Calculated properties

rutile-phase TiO₂, (110) film strained 25% of the way to the lattice of RuO2, space group Cmm2, the ideal rutile cell's axes a ≤ b, single domain at 0 K and fixed strain
functional: PBEsol
remark: the same calculation in r2SCAN+rVV10 missed its lab check; functionals disagree on whether it's polar; the cell is polar, so this may be a frozen ferroelectric's response; its symmetry isn't settled; undoped rutile TiO2 comes out much too soft
smallest principal value of the zero-frequency dielectric tensor: 253
middle eigenvalue of the static dielectric tensor: 399
static relative permittivity εr (maximum principal value): 530

Ba-alloyed SrTiO₃ perovskite with 4 Ba on the Sr sublattice per 8 formula units, one quasi-random cell, (001) film at +2% biaxial strain, space group Ama2, pseudocubic axes a ≤ b, single domain at 0 K and fixed strain
functional: LDA
remark: the same calculation in r2SCAN+rVV10 missed its lab check; for one orientation of the dopants; the cell is polar, so this may be a frozen ferroelectric's response; omits the quantum motion that keeps real SrTiO3 non-polar
smallest principal value of the zero-frequency dielectric tensor: 37.0
middle eigenvalue of the static dielectric tensor: 69.5
static relative permittivity εr (maximum principal value): 95.2

anatase TiO₂:V,N (1 V replacing Ti, 1 N replacing O, 8-formula-unit cell), minimum-energy arrangement among those tried, cell and ions relaxed to zero stress, Cm, a ≤ b along the undistorted anatase axes, single-domain state, fixed cell, 0 K
functional: r²SCAN+rVV10 with PBEsol's Born charges and ε∞
remark: this method missed its lab check
smallest principal value of the zero-frequency dielectric tensor: 27.3
middle eigenvalue of the static dielectric tensor: 52.3
static relative permittivity εr (maximum principal value): 55.4

SrHfO₃ in its perovskite form, epitaxial (001) film at -2% misfit strain, P21/m symmetry, apc ≤ bpc, single-domain state at 0 K, strain held fixed
functional: PBEsol
remark: not checked against measurements
smallest principal value of the zero-frequency dielectric tensor: 22.9
middle eigenvalue of the static dielectric tensor: 25.5
static relative permittivity εr (maximum principal value): 36.4

perovskite NaTaO3, (001) film at -2% biaxial strain, space group Pnma, pseudocubic axes a ≤ b, single domain at 0 K and fixed strain
functional: LDA
remark: the same calculation in r2SCAN+rVV10 missed its lab check; a very soft mode makes the permittivity uncertain normal to the film; functionals disagree over twofold along one direction; the soft mode is very sensitive to the pseudopotentials
smallest principal value of the zero-frequency dielectric tensor: 62.6
middle eigenvalue of the static dielectric tensor: 67.2
static relative permittivity εr (maximum principal value): 408

SrTiO₃ in its perovskite form, (110) film at +0.5% biaxial strain, space group Cc, pseudocubic axes a ≤ b, single domain at 0 K and fixed strain
functional: PBEsol
remark: the same calculation in r2SCAN+rVV10 missed its lab check; a very soft mode makes the permittivity uncertain normal to the film; functionals disagree over twofold along one direction; functionals disagree on how polar it is; the cell is polar, so this may be a frozen ferroelectric's response; omits the quantum motion that keeps real SrTiO3 non-polar
smallest principal value of the zero-frequency dielectric tensor: 106
middle eigenvalue of the static dielectric tensor: 254
static relative permittivity εr (maximum principal value): 302

Ruddlesden-Popper-type Sr₃Zr₂O₇, (001) film at +2% biaxial strain, space group Cmc21, the ideal Ruddlesden-Popper cell's axes a ≤ b, single domain at 0 K and fixed strain
functional: PBEsol
remark: not checked against measurements; the cell is polar, so this may be a frozen ferroelectric's response
smallest principal value of the zero-frequency dielectric tensor: 18.0
middle eigenvalue of the static dielectric tensor: 34.2
static relative permittivity εr (maximum principal value): 53.1

rutile TiO2 with 1 Si for Ti in 8 formula units, (110) film at -2% biaxial strain, space group C2/m, the ideal rutile cell's axes a ≤ b, single domain at 0 K and fixed strain
functional: PBEsol
remark: the same calculation in r2SCAN+rVV10 missed its lab check; for one orientation of the dopants; undoped rutile TiO2 comes out much too soft
smallest principal value of the zero-frequency dielectric tensor: 40.8
middle eigenvalue of the static dielectric tensor: 58.9
static relative permittivity εr (maximum principal value): 64.3

LaScO₃ in its perovskite form, (111) film at 0% biaxial strain, space group Pnma, pseudocubic axes a ≤ b ≤ c, single domain at 0 K and fixed strain
functional: r²SCAN+rVV10 with PBEsol's Born charges and ε∞
remark: not checked against measurements; functionals give different space groups
smallest principal value of the zero-frequency dielectric tensor: 29.5
middle eigenvalue of the static dielectric tensor: 30.1
static relative permittivity εr (maximum principal value): 31.6

(Sc, H) co-doped rutile TiO₂ (1 Ti-site Sc and 1 interstitial H in 8 f.u.), lowest-energy ordering found, stress-free lattice, symmetry P1, ideal rutile axes chosen so that a ≤ b, single domain, mechanically clamped response at 0 K
functional: r²SCAN+rVV10 with PBEsol's Born charges and ε∞
remark: this method missed its lab check; undoped rutile TiO2 comes out much too soft
smallest principal value of the zero-frequency dielectric tensor: 54.4
middle eigenvalue of the static dielectric tensor: 85.0
static relative permittivity εr (maximum principal value): 118

Ruddlesden-Popper Sr₂TiO₄ with 2 Sr replaced by Ba per 4 formula units, lowest arrangement found, stress-free, space group Pmma, the ideal Ruddlesden-Popper cell's axes a ≤ b, single domain at 0 K and fixed strain
functional: r²SCAN+rVV10 with PBEsol's Born charges and ε∞
remark: this method missed its lab check
smallest principal value of the zero-frequency dielectric tensor: 20.4
middle eigenvalue of the static dielectric tensor: 103
static relative permittivity εr (maximum principal value): 111

(Al, H) co-doped rutile TiO₂ (1 Ti-site Al and 1 interstitial H in 8 f.u.), (101) film commensurately strained to a MoO₂ substrate, minimum-energy configuration among those examined, P1, ideal rutile crystal axes, single domain, 0 K, all strains held constant
functional: r²SCAN+rVV10 with PBEsol's Born charges and ε∞
remark: this method missed its lab check; for one orientation of the dopants; the cell is polar, so this may be a frozen ferroelectric's response; undoped rutile TiO2 comes out much too soft
smallest principal value of the zero-frequency dielectric tensor: 34.7
middle eigenvalue of the static dielectric tensor: 68.1
static relative permittivity εr (maximum principal value): 112

rutile TiO₂ codoped with 1 Ca_Ti and 2 F_O per 16 f.u., lowest-energy ordering found, stress-free lattice, symmetry P1, ideal rutile axes chosen so that a ≤ b, single domain, mechanically clamped response at 0 K
functional: LDA
remark: the same calculation in r2SCAN+rVV10 missed its lab check; the rutile cell can't hold a distortion that may lower it; the cell is polar, so this may be a frozen ferroelectric's response; undoped rutile TiO2 comes out much too soft
smallest principal value of the zero-frequency dielectric tensor: 145
middle eigenvalue of the static dielectric tensor: 213
static relative permittivity εr (maximum principal value): 337

perovskite CaTiO3, (001) film clamped to the lattice of SrVO3, space group P21/m, pseudocubic axes a ≤ b, single domain at 0 K and fixed strain
functional: PBEsol
remark: the same calculation in r2SCAN+rVV10 missed its lab check; a very soft mode makes the permittivity uncertain normal to the film; functionals disagree over twofold along one direction; its symmetry isn't settled; r2SCAN+rVV10 overestimates undoped CaTiO3's permittivity
smallest principal value of the zero-frequency dielectric tensor: 630
middle eigenvalue of the static dielectric tensor: 4900
lower bound on the highest principal static permittivity: 3000

Ruddlesden-Popper-type Ba₂TiO₄, stress-free, space group I4/mmm, the ideal Ruddlesden-Popper cell's axes a ≤ b, single domain at 0 K and fixed strain
functional: LDA
remark: the same calculation in r2SCAN+rVV10 missed its lab check; functionals disagree over twofold along one direction; functionals give different space groups
smallest principal value of the zero-frequency dielectric tensor: 19.8
middle eigenvalue of the static dielectric tensor: 331
static relative permittivity εr (maximum principal value): 331

CaTiO₃ perovskite (2 Ga_Ti + 1 O vacancy per 8 f.u.), most stable configuration found, fully relaxed, Pm symmetry, pseudocubic a ≤ b ≤ c, clamped single-domain values at 0 K
functional: PBEsol
remark: the same calculation in r2SCAN+rVV10 missed its lab check; functionals disagree over twofold along one direction; the cell is polar, so this may be a frozen ferroelectric's response; r2SCAN+rVV10 overestimates undoped CaTiO3's permittivity
smallest principal value of the zero-frequency dielectric tensor: 82.2
middle eigenvalue of the static dielectric tensor: 87.7
static relative permittivity εr (maximum principal value): 309